| compound | system | functional | remark | result |
|---|---|---|---|---|
| a-InGaZnO4 | Zn atom (bonded to 4 O; 3.64 Å from the defect) at interstitial H (charge -1; as a hydroxyl; nearest metals In at 2.5 Å, Ga at 2.6 Å, Ga at 2.7 Å, In at 2.8 Å and Ga at 2.9 Å) | r2SCAN | not checked against measurements; a learned potential made the glass; metals trap two of the electrons, and in HSE06 such forms are almost never as stable as charge +1; without the cell's charged background, about 0.2 eV higher per unit of positive charge; with the core hole its sign may differ | Zn 1s XPS binding energy shift (initial-state approximation) referenced to the mean of all Zn sites in the defect-free film -0.27 eV; initial-state Zn 1s core-level binding energy shift relative to the same atom in the defect-free structure -0.06 eV |
| gas-phase dissociative ionization e⁻ + SiMeI → SiI + CH3⁺ + 2 e⁻ | - | CCSD(T)//ωB97X-D3(BJ) | not checked against measurements | 0 K thermochemical threshold energy 12.80 eV |